Relaxed structures from a DFT study of Sc on Hf's site near the interface of amorphous HfO2 on amorphous InGaZn4O7

They can include metastable forms and reference structures, such as a clean host or a free molecule. Learned potentials proposed many of the starting structures, and made any amorphous part.

A periodic cell (Ga22Hf79In22O314ScZn88, charge +1), relaxed in HSE06:
526
Lattice="11 11 0 -11 11 0 0 0 26.5684" pbc="T T T"
O -6.617 8.615 0.131
O 4.394 8.624 0.081
O -0.053 7.118 0.549
O -0.047 18.131 0.528
O 2.952 6.483 0.629
O 2.941 17.491 0.64
In 1.513 2.514 0.837
O -1.269 20.514 0.834
O -4.233 8.971 0.916
O 6.785 8.979 0.878
O -1.29 9.499 0.889
In 1.469 13.514 0.858
Zn 0.196 21.788 1.03
Zn -3.659 7.105 1.112
Zn 0.15 10.794 1.051
Zn -3.657 18.11 1.089
O -4.839 5.549 1.312
O -4.827 16.553 1.319
O 1.32 4.478 1.449
Zn -8.142 8.382 1.433
Zn 2.862 8.387 1.371
Zn -5.107 12.799 1.437
Zn 5.906 12.795 1.408
O 1.868 9.98 1.454
In 8 10.517 1.535
O -5.842 10.982 1.529
O 5.158 10.984 1.486
O 1.297 15.477 1.472
O -9.15 9.96 1.588
In -3.02 10.511 1.573
Zn 4.412 6.016 1.938
O -0.106 1.597 1.989
O -0.134 12.583 2.027
Zn 4.412 17.033 1.957
Zn -0.827 7.92 2.191
Zn -7.678 11.066 2.199
Zn 3.323 11.073 2.157
Zn -0.822 18.928 2.165
O -3.188 12.43 2.299
O 7.839 12.436 2.252
Zn -5.456 9.154 2.508
Zn 5.554 9.184 2.457
O -8.361 12.88 2.477
O 2.626 12.871 2.479
O -5.606 14.244 2.599
O 5.406 14.22 2.589
Ga -1.678 2.364 2.732
O -2.102 4.122 2.676
Zn -4.083 4.367 2.695
O -2.106 15.114 2.69
Zn -4.083 15.375 2.707
O -2.567 7.237 2.787
O 4.255 7.834 2.803
Ga -1.699 13.354 2.772
O -2.561 18.239 2.764
O -6.762 7.816 2.864
Zn 1.479 5.171 3.211
Zn 1.479 16.173 3.221
O 7.063 9.964 3.548
O 3.459 5.459 3.616
O -3.943 9.95 3.58
O 3.461 16.43 3.614
Zn 0.993 1.847 3.717
O 0.119 6.494 3.665
Zn 0.989 12.852 3.728
In 3.743 14.214 3.734
O 0.114 17.501 3.656
In -7.26 14.228 3.751
O -0.715 9.154 3.93
O -0.739 20.162 3.905
O -7.009 10.574 4.04
O 3.994 10.563 3.999
In -1.956 5.691 4.125
In -1.952 16.698 4.118
O 1.734 3.536 4.438
Zn 8.207 8.647 4.381
Zn -2.777 8.653 4.423
Zn -5.212 11.223 4.404
Zn 5.789 11.218 4.394
O 1.737 14.533 4.441
O -1.028 1.874 4.472
Ga 3.703 7.127 4.497
O -1.035 12.868 4.504
O -3.91 4.867 4.619
O 2.216 8.333 4.616
O -3.906 15.877 4.629
Ga 3.648 18.071 4.571
O 2.193 19.336 4.607
Zn -0.847 10.929 4.723
Zn 10.135 10.936 4.703
Ga 0.424 7.925 4.788
Ga 0.4 18.945 4.769
O -5.984 13.078 5.046
O 5.013 13.069 5.041
O -9.729 11.296 5.108
O 1.291 11.303 5.101
Ga -8.268 10.022 5.186
Ga 2.751 10.033 5.177
Zn -4.634 14.367 5.5
Zn 6.361 14.36 5.496
O -2.722 7.175 5.675
O -5.945 7.387 5.699
O 5.068 7.405 5.673
O -2.719 18.189 5.655
Zn 1.022 4.643 5.945
O -0.972 4.934 5.86
Zn 1.041 15.669 5.928
O -0.959 15.948 5.855
Zn -1.44 3.037 6.085
Zn -4.474 6.137 6.079
O -2.091 10.42 6.114
O 8.921 10.444 6.121
Zn -1.435 14.052 6.098
Zn -4.477 17.142 6.086
O 2.357 17.06 6.318
O 2.288 6.018 6.412
O -4.986 10.853 6.394
O 6.032 10.853 6.379
O 0.063 7.913 6.58
O 0.068 18.927 6.57
Ga 1.179 1.316 6.675
Ga 1.197 12.336 6.662
O -3.232 13.418 6.744
O 7.771 13.417 6.747
Zn -5.63 8.981 6.756
Zn 5.363 8.99 6.762
Zn -6.335 12.31 6.777
Zn 4.679 12.293 6.774
O -7.694 9.49 6.892
O 3.35 9.559 6.881
Ga -3.308 11.509 6.94
O 0.455 13.972 6.93
O -5.646 15.51 6.902
O 5.376 15.513 6.903
O 0.438 2.951 6.951
Ga 7.694 11.509 6.959
In -1.533 6.537 7.327
In -1.54 17.554 7.309
Zn -0.82 9.549 7.355
O -8.149 12.109 7.416
O 2.861 12.15 7.426
Zn -0.825 20.556 7.354
Zn 3.689 5.258 7.514
Zn 3.714 16.282 7.49
Zn 1.927 7.552 7.632
Zn 1.981 18.622 7.562
O 0.152 11.253 7.725
O 0.141 0.253 7.763
O -3.348 5.505 8.008
O -3.372 16.523 7.981
O -4.636 8.328 8.358
O 6.337 8.333 8.363
In 6.604 14.644 8.427
In -4.424 14.653 8.428
Ga -8.328 10.429 8.476
Ga 2.681 10.44 8.47
O -5.763 13.015 8.519
O 5.266 13.013 8.506
O -1.598 8.374 8.747
O -3.285 11.248 8.747
Zn 0.649 14.872 8.725
O -0.325 16.556 8.721
O -1.616 19.383 8.746
Zn 0.643 3.857 8.753
O -0.331 5.539 8.757
O 1.498 9.047 8.847
O 7.718 11.249 8.768
O 2.608 4.112 8.943
O 3.51 6.861 8.901
O 2.617 15.128 8.909
O 3.516 17.869 8.873
O 1.487 20.041 8.858
Zn -7.677 13.329 9.247
Zn 3.336 13.336 9.204
Zn -6.343 8.331 9.449
Ga 0.275 0.896 9.49
Zn 4.625 8.341 9.478
Ga 0.268 11.893 9.455
In -4.228 6.432 9.627
O -6.776 10.229 9.581
O 4.214 10.243 9.604
Zn -5.221 11.502 9.575
Zn 5.762 11.532 9.63
In -4.275 17.448 9.599
In -3.28 9.324 9.795
In 7.692 9.33 9.806
O -8.923 11.732 9.848
O 2.065 11.743 9.84
O -0.291 13.563 9.817
O -0.253 2.561 9.905
O -5.635 15.874 10.046
O 5.38 15.877 10.043
In -0.059 8.911 10.273
In -0.082 19.913 10.259
O -0.866 10.842 10.387
O 10.152 10.852 10.444
Zn -2.733 12.338 10.43
O -3.634 14.098 10.395
O 7.396 14.104 10.416
In 3.337 16.476 10.448
Ga -0.736 16.903 10.448
In 3.316 5.468 10.483
Ga -0.711 5.881 10.498
Zn 8.29 12.342 10.462
O -2.559 6.082 10.917
O -4.92 7.96 10.854
O 6.074 7.977 10.861
O -2.58 17.102 10.862
O 4.089 13.087 11.038
O 0.527 7.109 11.062
O -4.082 10.961 11.086
O 6.928 10.982 11.113
O -6.954 13.082 11.09
O 0.499 18.112 11.069
Zn -5.435 14.314 11.367
Zn 5.598 14.331 11.364
O -2.068 8.839 11.485
In -7.602 10.978 11.513
In 3.343 10.972 11.533
O -2.073 19.85 11.49
Zn -2.581 15.248 11.609
Zn -2.546 4.225 11.67
O -0.582 15.538 11.694
O -0.552 4.523 11.756
Zn -0.227 13.61 11.776
Zn -0.193 2.584 11.879
O -9.338 9.774 11.894
O 1.612 9.803 11.937
O 2.308 4.557 12.111
O 3.709 6.903 12.073
Zn 2.05 7.945 12.15
O 2.31 15.6 12.075
O 3.728 17.882 12.088
Zn 2.066 18.912 12.099
Zn -1.584 10.593 12.23
Zn 9.374 10.584 12.274
O -1.913 12.582 12.287
O 9.099 12.573 12.347
Zn 2.764 13.66 12.392
Ga -5.818 7.944 12.543
Zn -8.28 13.612 12.523
Zn -2.727 18.363 12.518
Zn -2.702 7.37 12.558
Ga 5.16 7.95 12.564
O -6.27 9.725 12.572
O 4.732 9.74 12.572
Zn -4.627 10.779 12.942
Zn 6.375 10.802 12.963
O 1.044 12.823 12.969
Zn 0.575 16.442 13.033
Zn 0.608 5.409 13.111
O 0.994 1.749 13.161
O -5.851 14.992 13.168
O 5.188 15.005 13.173
O 6.528 7.033 13.425
O -4.48 7.035 13.452
Zn -9.945 10.795 13.503
O -7.267 11.922 13.478
O 3.783 11.949 13.452
O -2.834 15.085 13.534
O -2.777 4.079 13.601
Zn 3.491 5.077 13.633
Zn 3.519 16.087 13.608
Zn 1.029 10.864 13.679
O 1.38 7.137 13.77
O -4.468 12.605 13.778
O 6.595 12.614 13.846
Ga -2.743 13.254 13.846
O -1.454 17.648 13.835
O 1.383 18.155 13.752
O -1.486 6.669 13.923
O -0.805 9.969 13.875
Ga 8.333 13.251 13.936
O -0.782 20.977 13.926
Zn -4.472 5.077 13.999
Zn -4.531 16.084 13.976
Zn -0.267 8.115 14.331
O -3.837 9.59 14.297
O 7.195 9.599 14.297
Zn -0.29 19.099 14.326
O 2.98 14.204 14.385
O 2.97 3.203 14.478
Zn -6.96 10.298 14.642
Zn 4.079 10.283 14.606
O -0.052 15.256 14.586
O -0.007 4.321 14.69
O -6.529 8.274 14.732
O 4.524 8.254 14.731
Hf -6.189 13.261 14.701
Hf 4.838 13.251 14.683
O 2.179 9.763 14.888
O -8.936 9.864 14.934
Hf 1.162 13.701 14.978
Sc 1.163 2.789 15.105
O -1.714 12.515 15.174
O 9.398 12.498 15.256
Hf -1.743 16.212 15.258
Hf 2.604 18.689 15.341
Hf -1.689 5.246 15.365
O 3.156 5.826 15.403
Hf 2.569 7.761 15.392
Hf -2.259 10.34 15.375
Hf 8.745 10.287 15.428
O 3.092 16.766 15.429
Hf 6.509 7.849 15.523
Hf -4.473 7.859 15.537
O -3.725 5.898 15.638
O 0.961 11.882 15.607
O -3.739 16.896 15.594
O -6.238 11.713 16.044
O 4.766 11.713 16.031
O -5.846 14.804 16.032
O 5.098 14.794 16.044
O -2.547 8.366 16.136
O -2.521 19.325 16.125
O -2.794 3.742 16.244
O 0.643 7.952 16.158
O -2.824 14.742 16.201
O 0.649 18.979 16.155
O 7.537 11.467 16.547
O -9.886 12.095 16.461
O -0.75 10.005 16.612
O -3.469 11.464 16.562
O -0.763 20.963 16.737
O 1.841 14.327 16.801
O 1.84 3.517 16.902
Hf -9.751 10.007 16.866
Hf 1.305 10.293 16.864
O -5.642 6.577 17.004
O 5.377 6.577 17.004
O -5.132 9.107 17.028
O 5.891 9.115 17.015
O -1.209 16.978 17.005
Hf 3.434 4.736 17.083
O -8.079 8.733 17.116
Hf 3.378 15.653 17.144
O -1.206 6.049 17.16
O 2.903 8.787 17.177
Hf -2.273 13.074 17.219
Hf 8.713 13.05 17.257
Hf -4.408 4.716 17.374
Hf -4.377 15.733 17.36
Hf -0.903 8.057 17.467
Hf -0.897 18.9 17.528
O -9.046 11.862 17.644
Hf -5.156 11.081 17.673
Hf 5.824 11.085 17.664
O -0.76 14.495 18.041
O -0.776 3.571 18.085
O 1.945 11.709 18.078
Hf -6.524 7.934 18.18
Hf 4.477 7.947 18.174
O -0.855 12.028 18.294
O -3.729 13.904 18.343
O 7.22 13.876 18.332
O 2.958 17.251 18.335
O -0.847 1.064 18.361
O 2.989 6.26 18.352
Hf 0.83 2.489 18.488
Hf 0.899 13.303 18.506
O -6.099 15.306 18.485
O 4.866 15.273 18.505
O 0.332 9.402 18.639
O -3.279 16.876 18.719
O 0.532 20.202 18.672
O -3.36 5.836 18.753
O -2.251 8.683 18.929
O -2.19 19.669 18.94
O -6.332 9.923 18.961
O 4.718 9.897 18.959
O -3.522 11.313 19.025
O 7.474 11.329 18.997
O 0.125 17.608 19.135
Hf -1.489 5.185 19.221
O -5.915 12.527 19.199
O 5.068 12.505 19.216
O 2.29 14.824 19.2
Hf -1.43 16.077 19.173
O 2.278 3.814 19.331
O 0.275 6.864 19.341
Hf -1.655 10.625 19.579
Hf 9.293 10.64 19.595
O 5.619 7.424 19.826
O -5.388 7.467 19.837
Hf 1.82 5.7 20.115
Hf 4.144 14.244 20.096
Hf -6.793 14.309 20.086
Hf 1.786 16.692 20.061
Hf -3.364 7.737 20.309
Hf 7.66 7.664 20.274
Hf -3.781 13.02 20.329
Hf 7.157 13.021 20.323
O -2.39 3.669 20.372
Hf 1.05 8.785 20.378
O -2.35 14.635 20.41
O 0.581 2.072 20.48
O -8.63 10.553 20.467
O 0.628 12.993 20.511
Hf 1.17 19.963 20.522
O 2.381 10.315 20.578
Hf -6.617 11.046 20.564
Hf 4.338 10.977 20.557
O 2.708 18.609 20.623
O 2.708 7.575 20.682
O -0.111 4.711 20.759
O -0.065 15.652 20.758
O -2.051 6.442 20.941
O -2.02 12.134 20.857
O 8.927 12.157 20.864
O -2.042 17.387 20.95
O -0.171 21.429 21.032
O -0.144 10.341 21.061
O 5.852 14.433 21.117
O -5.088 14.454 21.112
O 3.578 5.038 21.23
O 3.314 12.67 21.189
O -7.622 12.763 21.183
O 3.516 16.004 21.173
O -2.672 9.533 21.294
O 8.32 9.536 21.273
O 6.139 11.53 21.425
O -4.837 11.554 21.447
Hf -1.049 2.781 21.575
Hf -0.976 13.74 21.58
Hf -6.33 7.416 21.674
Hf 4.686 7.363 21.672
Hf 1.568 11.716 21.849
Hf -9.407 11.912 21.84
O 4.715 9.439 21.87
O -6.321 9.485 21.879
O -0.063 19.01 22.03
O -0.051 7.982 22.067
O 6.71 7.977 22.136
O -4.325 8.021 22.172
O 1.383 5.912 22.333
O 1.37 16.961 22.298
Hf -0.812 5.926 22.487
Hf -0.802 16.883 22.467
O -5.275 5.91 22.617
O 5.751 5.897 22.665
Hf 6.589 10.031 22.688
Hf -4.433 10.067 22.735
O -3.171 13.532 22.69
O 7.83 13.576 22.659
Hf 9.864 9.887 22.823
O 1.684 3.167 22.9
O -9.344 9.71 22.858
Hf -1.129 9.866 22.859
O -0.17 12.166 22.947
O -0.158 1.182 22.961
O 1.606 9.733 23.019
O 1.718 14.277 22.977
Hf -4.466 15.076 22.99
Hf 6.506 15.099 22.972
Hf 2.893 4.622 23.139
Hf 2.929 15.712 23.13
O -0.727 3.964 23.215
O -0.718 14.943 23.211
O 3.532 18.261 23.34
O -2.753 5.509 23.435
O 3.57 7.311 23.368
Hf 1.544 7.711 23.448
Hf 1.495 18.716 23.45
O 8.272 10.909 23.54
O -2.735 16.488 23.455
O -2.734 10.88 23.572
O -6.403 14.492 23.631
O 4.592 14.517 23.634
O -8.526 11.964 23.723
O -2.167 8.263 23.779
O 2.334 12.006 23.792
O -2.182 19.303 23.778
Hf -3.908 7.1 24.102
Hf -3.895 18.09 24.086
O -5.284 11.606 24.243
O 5.713 11.623 24.222
Hf 0.466 2.498 24.517
O -0.044 6.734 24.474
O -4.967 8.908 24.506
O 6.063 8.911 24.471
Hf 0.531 13.478 24.499
O -0.067 17.734 24.458
Hf 7.718 12.519 24.633
Hf -3.242 12.513 24.66
O -0.164 20.641 24.659
O 2.45 5.665 24.837
O -0.245 9.689 24.752
Hf 4.037 12.904 24.848
Zn -1.906 4.168 24.904
Hf -9.14 10.457 24.905
Hf -6.924 12.884 24.861
Zn -1.874 15.147 24.906
O 2.424 16.703 24.855
Hf 1.827 10.435 25.011
O -3.834 14.572 24.983
O 7.154 14.593 24.958
O -1.496 2.117 25.12
O -1.463 13.103 25.117
O -5.422 6.131 25.237
O 2.18 19.463 25.227
O 5.604 6.132 25.261
O 2.122 8.406 25.276
Hf 3.907 7.156 25.447
O 2.359 2.915 25.542
Hf -7.114 7.175 25.458
Hf -1.152 8.104 25.647
O 2.381 13.921 25.605
Hf -1.155 19.115 25.625
O -0.051 4.137 25.741
O 3.657 11.036 25.736
O -0.031 15.115 25.744
O -7.356 11.036 25.775
O -2.82 7.015 25.907
O -2.8 18.009 25.895
O 0.828 0.869 25.998
Hf 5.553 10.199 26.032
Hf -5.458 10.187 26.084
O 0.811 11.891 26.054
O -3.732 11.392 26.319
O 7.276 11.395 26.288
Zn -5.095 15.411 26.271
Zn 5.883 15.413 26.259
Hf 1.087 5.652 26.394
O -5.919 13.622 26.398
O 5.095 13.611 26.366
Hf 1.08 16.636 26.411
